First-principles data

| Formula | System | Theory | Remark | Result |
|---|---|---|---|---|
| amorphous SiO₂ surface with an OH density of 4.1 nm⁻² | reaction O-H* + Ru(EtCp)2 → O-Ru(EtCp)* + EtCpH (Ru(EtCp)2 = bis(ethylcyclopentadienyl)ruthenium) at a full inhibitor layer of bis(dimethylamino)dimethylsilane (bound by SiMe2(NMe2)2 + H* → SiC4H12N* + C2H7N; 2.1 per nm²), less one molecule per cell,, 1.45 nm² supercell, gas pressure 10 Pa | transition-state theory on rev-vdW-DF2//r²SCAN+rVV10 | not checked against measurements; one patch of a glass that a learned potential made; the reference layer relaxed to a lower form; the slab has a lower form; with estimated vibrations | log10 of the site-normalised net rate (s⁻¹) at 150 °C, parallel reactions not considered -21.1; log10 of the site-normalised net rate (s⁻¹) at 250 °C, parallel reactions not considered -16.9; log10 of the site-normalised net rate (s⁻¹) at 350 °C, parallel reactions not considered -14.7 |
| amorphous HfO₂ surface with an OH density of 6.7 nm⁻² | reaction OH* + OctPO3H2 → C8H18O3P* + H2O (with further changes of bonds; OctPO3H2 = octylphosphonic acid), 2.39 nm² supercell, gas pressure 10 Pa | transition-state theory on rev-vdW-DF2//r²SCAN+rVV10 | this method missed its lab check on sticking probabilities; a lower path may exist; no saddle was found; one patch of a glass that a learned potential made; other bonds change too; with estimated vibrations | log10 of the site-normalised net rate (s⁻¹) at 150 °C, parallel reactions not considered 4.3; log10 of the site-normalised net rate (s⁻¹) at 250 °C, parallel reactions not considered 4.2; log10 of the site-normalised net rate (s⁻¹) at 350 °C, parallel reactions not considered 4.2; log10 of the site-normalised net rate (s⁻¹) at 450 °C, parallel reactions not considered 4.1 |
| clean TiN(100) surface | reaction [C4H9S]* + ZrCp(NMe2)3 → NMe2* + [C4H9S]Zr(C5H5)(NMe2)2 (ZrCp(NMe2)3 = (cyclopentadienyl)tris(dimethylamido)zirconium) at a full inhibitor layer of butanethiol (bound by BuSH → C4H9S* + ½ H2; 5.6 per nm²), less one molecule per cell,, 1.78 nm² supercell, gas pressure 10 Pa | transition-state theory on rev-vdW-DF2//r²SCAN+rVV10 | not checked against measurements; from a constrained structure, not a true saddle; its electronic state is in doubt; the final products' energy is unknown; the reference layer relaxed to a lower form; with estimated vibrations | log10 of the site-normalised net rate (s⁻¹) at 150 °C, parallel reactions not considered -60.1; log10 of the site-normalised net rate (s⁻¹) at 250 °C, parallel reactions not considered -50.0; log10 of the site-normalised net rate (s⁻¹) at 350 °C, parallel reactions not considered -43.1 |
| pristine Ru(0001) | reaction Hf(NMe2)4 → C8H23HfN4* + H* (by C-H scission; Hf(NMe2)4 = tetrakis(dimethylamido)hafnium) at a full inhibitor layer of 1-octanethiol (bound by OctSH → C8H17S* + ½ H2; 5.7 per nm²), less one molecule per cell,, 1.57 nm² supercell, gas pressure 10 Pa | transition-state theory on rev-vdW-DF2//r²SCAN+rVV10 | not checked against measurements; from a constrained structure, not a true saddle; the final products' energy is unknown; the reference layer relaxed to a lower form; with estimated vibrations | log10 of the site-normalised net rate (s⁻¹) at 150 °C, parallel reactions not considered -39.8; log10 of the site-normalised net rate (s⁻¹) at 250 °C, parallel reactions not considered -33.5; log10 of the site-normalised net rate (s⁻¹) at 350 °C, parallel reactions not considered -29.2 |